Within r2SCAN, CsF₄H₂K (I422, tetragonal) (remark: doubtful: the cell and its end members may not have kept one structure) is found to have an energy of mixing from KHF2 and CsHF2 in the I4/mcm structure of 31.10 meV/atom.